{"compound": "α-cristobalite SiO2 (101) with silanol number α_OH = 4.9 nm⁻² (single silanols)", "system": "surface O atom (bonded to Si, and to Ta of the adsorbate; 0.3 Å below the adsorbate-free surface's top heavy atom) beside the adsorbed product of the step O-TaCl4* + BEt3 → O-TaEtCl3* + BEt2Cl (earlier: TaCl5 binds at O-H and loses Cl as HCl), coverage 0.61 per nm²", "method": "r²SCAN+rVV10", "remark": "the product may have lower forms", "bond distance R(O–Si) [angstrom]": 1.65, "oxygen–tantalum bond distance to the adsorbate [angstrom]": 1.88}
{"compound": "V/N co-substituted tetragonal HfO2 of space group P42/nmc, with V on 3.12% of cation sites and N on 1.56% of anion sites", "system": "stress-free, one quasi-random Hf31VO63N cell", "method": "PBEsol", "remark": "the same calculation in r2SCAN+rVV10 missed its lab check; the tetragonal cell is distorted, and is tetragonal only on average", "ΔE relative to the polar Pca2_1 phase [meV per formula unit]": 51.9}
{"compound": "gas-phase dissociative ionization e⁻ + AlMe → Al + CH3⁺ + 2 e⁻", "method": "ωB97M-V//ωB97X-D3(BJ)", "remark": "not checked against measurements", "minimum energy thermochemically required for the reaction at 0 K [eV]": 12.86}
{"compound": "an isolated pair of neutral Mg and Mo atoms", "system": "lowest electronic state found, relative to the separate atoms", "method": "scalar-relativistic CCSD(T)", "remark": "not checked against measurements", "two-body interaction energy at 2.4 Å separation [eV]": 0.208, "two-body interaction energy at 2.6 Å separation [eV]": -0.181, "two-body interaction energy at 2.8 Å separation [eV]": -0.328}
{"compound": "*CHCHCHCHCCHO + *O → *CCHCHCHCCHO + *OH on Ir(211)", "method": "RPBE//rev-vdW-DF2", "remark": "not checked against measurements", "ΔE_rxn (species adsorbed separately) [eV]": 0.52}
{"compound": "gas-phase ion-pair formation e⁻ + GeHEt → GeH⁻ + C2H5⁺ + e⁻", "method": "r²SCAN-D4//ωB97X-D3(BJ)", "remark": "not checked against measurements", "minimum energy thermochemically required for the reaction at 0 K [eV]": 9.26}
{"compound": "beta-Si3N4", "space_group": "P63/m", "system": "Ge on N's site, charge -2, spin 1/2, on the N site with 3 Si at a mean 1.74 Å, about Cs symmetry, nucleus: Si with 3 N at 1.77 to 1.83 Å and 1 Ge at 2.19 Å, with the most spin", "method": "DD-PBE0 on HSE06 geometries", "remark": "this charge is never the stable one", "integrated spin magnetization in the atom's Voronoi volume [electrons]": 0.318}
{"compound": "gas-phase atomization of PdCl to Pd + Cl", "method": "PBE0-D3(BJ)//ωB97X-D3(BJ)", "remark": "not checked against measurements", "D_0 [eV]": 2.98}